Q: What does r2SCAN with HSE06 band edges give for an Y self-interstitial (Y_i) in trigonal yttrium oxyfluoride?
A: The number of unpaired electrons (q = +1) is 2.

Task: estimate the r2SCAN+rVV10 with HSE06 band edges result for Sc on the Sr site (ScSr) in strontium scandium phosphide Sr3ScP3 (P2_1/c) (Wyckoff 4e, x = 0.31, y = 0.74, z = 0.79) (remark: further charges may be stable).
Answer: number of unpaired electrons (q = -1) 2

Task: estimate the r2SCAN with HSE06 band edges result for a Ge monovacancy (VGe) in CaMg3GeN4 (Cm).
Answer: number of unpaired electrons (q = -2) 2

Q: What does r2SCAN with HSE06 band edges give for Ga on the Nb site (GaNb) in gallium niobate (C2/m)?
A: The number of unpaired electrons (q = +2) is 2.

Q: What does r2SCAN with HSE06 band edges give for a Mo self-interstitial (Mo_i) in niobium molybdenum oxide Nb2MoO8 (P1)?
A: The number of unpaired electrons (q = +2) is 0.00.